[HSE06 on r²SCAN geometries] molybdenum disulfide, lattice S atom given an initial recoil energy, 2H polytype, bonded to 3 Mo, 150-atom cell at 0 K, at r2SCAN+rVV10's lattice, kicked about 3° off [0001], 47° from pointing at a bonded neighbour, on a line that passes 0.2 Å from the S atom 3.1 Å ahead, one trajectory after a recoil of 32.6 eV (remark: not checked against measurements): stored energy of the relaxed damage = 6.73 eV
[HSE06 on r²SCAN geometries] disilicon dinitride oxide, lattice N atom given an initial recoil energy, sinoite structure, axes c < b < a, bonded to 3 Si, 200-atom cell at 0 K, kicked along [-0.36 -1 0.1], 69° from pointing at a bonded neighbour, on a line that passes 0.2 Å from the O atom 4.1 Å ahead, one trajectory after a recoil of 17.2 eV (remark: not checked against measurements): stored energy of the relaxed damage = 10.04 eV
[RPBE on r²SCAN geometries] InGaZnO4, recoiling O atom, layered, Ga/Zn-ordered structure, axes b < a < c, bonded to 3 In and 1 Zn, 182-atom cell at 0 K, kicked along [-0.12 -1 0.98], 48° from pointing at a bonded neighbour, on a line that passes 0.6 Å from the Ga atom 4.5 Å ahead, one trajectory after a recoil of 15.7 eV (remark: not checked against measurements): stored energy of the relaxed damage = 6.02 eV
[RPBE on r²SCAN geometries] InGaAs2, recoiling As atom, CuAu-ordered zinc blende structure, bonded to 2 Ga and 2 In, 144-atom cell at 0 K, kicked along [1 -0.47 -0.69], 56° from pointing at a bonded neighbour, on a line that passes 1.2 Å from the In atom 4.8 Å ahead, one trajectory after a recoil of 13.1 eV (remark: not checked against measurements): stored energy of the relaxed damage = 5.13 eV